Compound & Symmetry & Theory & Cell volume per atom [Å^3/atom] \\
\hline
TiNi$_4$Au & F$\bar{4}$3m & MACE-MPA-0 (machine-learned potential) & 12.7 \\